Calculated properties

Within DFT (PBEsol), tetragonal Pt4AuCu (P4/mmm) is found to have a bulk modulus of 244 GPa.
Within PBEsol+DMFT, a Cr-for-Cu substitution in chalcopyrite CuBSe2 (I-42d) (1 of 8 replaced) is found to have a largest lasting moment of a d shell in the paramagnet of 4.637 μB and a largest instantaneous moment of a d shell of 4.678 μB.
Within SCAN+rVV10, Hf2TaSe4Te2 (C2/m) (remark: doubtful: it includes the strain energy of another functional's geometry) is found to have a formation energy of -1.01 eV per atom.
Within DFT (PBEsol), tetragonal LuCu2O4 (I41/a) is found to have a net magnetic moment of 0.12 μB per atom.